First-principles data

r2SCAN+rVV10 run on Fm-3m CsF(100) on Fm-3m SnF3(100) finished: work of separation W_sep = 0.732 J/m2, smallest cross-interface atomic separation = 2.17 angstrom, potential step due to the interface dipole = -4.28 eV
r2SCAN+rVV10 run on Fm-3m Al(100) on P63/mmc PdTe(10-10) finished: work of separation W_sep = 1.87 J/m2, smallest cross-interface atomic separation = 2.45 angstrom, contact potential difference (CPD) = -0.630 eV